Compound  Space group  Case  Theory  Remark  Result
Al(N(CH3)2)Cp adsorbed on Al-terminated NiAl(100)  -  -  rev-vdW-DF2  an adsorbate's ring lies on the surface, and has nearly left its metal  shortest bond from adsorbate Al to surface Al 2.55 Å; shortest bond from adsorbate N to surface Al 2.01 Å; shortest bond from adsorbate C to surface Al 2.02 Å; Al-N bond length within the adsorbate 1.97 Å; C-N bond length within the adsorbate 1.48 Å; longest C-C bond length within the adsorbate 1.57 Å
MoCl5 on GaN(0001), top Ga atoms three-quarters OH-terminated and one-quarter H2O-terminated  -  coverage 0.95 per nm², reacted: split into MoOCl4 (with O from the surface, unbound) and Cl (on Ga), 1 Mo-Cl bond opened  r²SCAN+rVV10  not checked against measurements; the slab has an unscreened polarization field; the surface is metastable, as it has a lower form; other products may be lower  reactive adsorption energy from the gas (negative if exothermic) -2.38 eV
diffusion of the Ni self-interstitial along the coincidence interface of Pnma NiSi(010) with Ta-terminated WC-type TaN(0001)  -  matched at 5:19 surface cells, rotated by 7.4°, TaN strained by 3.5% and -3%  r2SCAN  this method missed its lab check; an idealized interface; the defect's lowest form includes an antisite, and might come apart; a path might leave an antisite behind  migration barrier (along [100]) 1.85 eV; migration barrier (along [00-1]) 1.85 eV; migration barrier in the easiest direction minus the bulk's -0.21 eV; migration barrier in the easiest direction minus the bulk's, plus the segregation energy -1.48 eV
near-interface O vacancy complexed with 2 H atoms at Si4O5N2/Si(001)  -  1.5 Å into the amorphous Si4O5N2 from interface 1  HSE06  one site in one model; one charge is only metastable; the passivant doesn't stay bonded at the defect; this method missed its lab check  transition level above valence band of Si (+2/0) -0.22 eV
aq. reaction producing HCl + SiH(GeH3)2(OGeH3) from HOCl + SiH(GeH3)3  -  undissociated molecules at 1 mol/L in pure water, no explicit solvent  ωB97M-V/C-PCM//B3LYP-D4  checked against only a few measurements  Gibbs energy of reaction at 25 °C -323.5 kJ/mol
beta-Ga2O3  C2/m  Be on Ga's site next to interstitial Li, charge +1, spin 1/2, on the Ga site with 4 O at a mean 1.84 Å, about Cs symmetry, nucleus: O with 4 Ga at 1.89 to 2.11 Å, 2.63 Å from the atom with the most spin, mean of 2 alike  DD-PBE0 on HSE06 geometries  -  isotropic ¹⁷O hyperfine coupling a -7.60 MHz; axial ¹⁷O hyperfine coupling b (A∥ = a + 2b) -7.93 MHz; quadrupole coupling eQVzz/h of ¹⁷O -2.23 MHz; net spin on the atom (in its Voronoi cell) 0.042 electrons
the reaction Ti(C6H6)2* → Ti(cyclo[CCHCHCHCHCH])(C6H6)* + H* on Si-terminated C54-TiSi2(111) precovered with 8.8 Cl per nm²  -  1.82 nm² cell  r²SCAN+rVV10//rev-vdW-DF2  the same calculation in rev-vdW-DF2 missed its lab check on clean surfaces' barriers; the surface itself rearranges; an adsorbed state may be short-lived; the layer has a lower arrangement that the search missed; the barrier may be far too high, as the path may not begin at the reactant's lowest pose; the layer rearranges into a higher form than its reference, and a lower one may exist; may include a further rebuilding of the surface; only an estimate, as no saddle converged  activation barrier from the adsorbed reactant 0.91 eV
aqueous half-reaction [VO3F]²⁻ + H2O + H⁺ + e⁻ ⇌ [VOF(OH)3]²⁻  -  -  LC-ωPBE-D3(BJ)/SMD//B3LYP-D4 with no outer waters  the same calculation in ωB97M-V/SMD missed its lab check; the method's mean absolute error on like measurements is 0.44 V  standard reduction potential vs SHE 0.46 V